Calculated properties

Q: What does binary-encounter-Bethe (BEB) theory on Hartree-Fock orbitals with an ωB97M-V threshold give for gaseous IrCp(C2Me2)(CO) (name: (2-butyne)(carbonyl)(cyclopentadienyl)iridium) (remark: not checked against measurements; Hartree-Fock's electronic state may differ from DFT's)?
A: The total cross section for ionization by electron impact at 8 eV is 0.158 Å², the total cross section for ionization by electron impact at 10 eV is 1.00 Å², the total cross section for ionization by electron impact at 12 eV is 2.42 Å², the total cross section for ionization by electron impact at 15 eV is 4.97 Å², the total cross section for ionization by electron impact at 20 eV is 10.6 Å² and the total cross section for ionization by electron impact at 30 eV is 19.4 Å².

Q: What does binary-encounter-Bethe (BEB) theory on Hartree-Fock orbitals with an ωB97M-V threshold give for gaseous Mo(CO)(PF3) (name: carbonyl(trifluorophosphine)molybdenum) (remark: not checked against measurements; Hartree-Fock's electronic state may differ from DFT's; a ground state's spin is unsure)?
A: The total cross section for ionization by electron impact at 8 eV is 0.0671 Å², the total cross section for ionization by electron impact at 10 eV is 0.649 Å², the total cross section for ionization by electron impact at 12 eV is 1.54 Å², the total cross section for ionization by electron impact at 15 eV is 2.74 Å², the total cross section for ionization by electron impact at 20 eV is 4.83 Å² and the total cross section for ionization by electron impact at 30 eV is 8.70 Å².

Q: What does binary-encounter-Bethe (BEB) theory on Hartree-Fock orbitals with an ωB97M-V threshold give for gaseous Te(NMe2) (name: (dimethylamido)tellurium) (remark: not checked against measurements; its ionization threshold is unsure)?
A: The total cross section for ionization by electron impact at 8 eV is 0.100 Å², the total cross section for ionization by electron impact at 10 eV is 1.03 Å², the total cross section for ionization by electron impact at 12 eV is 2.10 Å², the total cross section for ionization by electron impact at 15 eV is 3.66 Å², the total cross section for ionization by electron impact at 20 eV is 6.37 Å² and the total cross section for ionization by electron impact at 30 eV is 10.1 Å².

Q: What does binary-encounter-Bethe (BEB) theory on Hartree-Fock orbitals with an ωB97M-V threshold give for gaseous Co(NH2)(chd) (name: amido(1,3-cyclohexadiene)cobalt) (remark: not checked against measurements; its ionization threshold is unsure; Hartree-Fock's electronic state may differ from DFT's; a ground state's spin is unsure)?
A: The total cross section for ionization by electron impact at 8 eV is 0.146 Å², the total cross section for ionization by electron impact at 10 eV is 0.720 Å², the total cross section for ionization by electron impact at 12 eV is 1.54 Å², the total cross section for ionization by electron impact at 15 eV is 3.19 Å², the total cross section for ionization by electron impact at 20 eV is 6.78 Å² and the total cross section for ionization by electron impact at 30 eV is 12.3 Å².

Task: estimate the binary-encounter-Bethe (BEB) theory on Hartree-Fock orbitals with an ωB97M-V threshold result for gaseous FeCpMe(CO) (name: carbonyl(cyclopentadienyl)(methyl)iron) (remark: not checked against measurements; Hartree-Fock's electronic state may differ from DFT's).
Answer: total cross section for ionization by electron impact at 8 eV 0.0547 Å², total cross section for ionization by electron impact at 10 eV 0.470 Å², total cross section for ionization by electron impact at 12 eV 1.39 Å², total cross section for ionization by electron impact at 15 eV 2.90 Å², total cross section for ionization by electron impact at 20 eV 6.32 Å² and total cross section for ionization by electron impact at 30 eV 12.0 Å²

Q: What does binary-encounter-Bethe (BEB) theory on Hartree-Fock orbitals with an ωB97M-V threshold give for gaseous InMe(NH3) (name: ammine(methyl)indium) (remark: not checked against measurements)?
A: The total cross section for ionization by electron impact at 8 eV is 0.505 Å², the total cross section for ionization by electron impact at 10 eV is 1.33 Å², the total cross section for ionization by electron impact at 12 eV is 2.13 Å², the total cross section for ionization by electron impact at 15 eV is 3.44 Å², the total cross section for ionization by electron impact at 20 eV is 5.62 Å² and the total cross section for ionization by electron impact at 30 eV is 8.51 Å².

Task: estimate the binary-encounter-Bethe (BEB) theory on Hartree-Fock orbitals with an ωB97M-V threshold result for gaseous Nb(OEt) (name: ethoxoniobium) (remark: not checked against measurements; Hartree-Fock's electronic state may differ from DFT's).
Answer: total cross section for ionization by electron impact at 8 eV 0.531 Å², total cross section for ionization by electron impact at 10 eV 1.41 Å², total cross section for ionization by electron impact at 12 eV 2.33 Å², total cross section for ionization by electron impact at 15 eV 3.86 Å², total cross section for ionization by electron impact at 20 eV 6.46 Å² and total cross section for ionization by electron impact at 30 eV 9.86 Å²

Q: What does binary-encounter-Bethe (BEB) theory on Hartree-Fock orbitals with an ωB97M-V threshold give for gaseous AlCl(NH3) (name: amminechloroaluminium) (remark: not checked against measurements)?
A: The total cross section for ionization by electron impact at 8 eV is 0.0963 Å², the total cross section for ionization by electron impact at 10 eV is 0.936 Å², the total cross section for ionization by electron impact at 12 eV is 1.73 Å², the total cross section for ionization by electron impact at 15 eV is 3.33 Å², the total cross section for ionization by electron impact at 20 eV is 5.56 Å² and the total cross section for ionization by electron impact at 30 eV is 8.30 Å².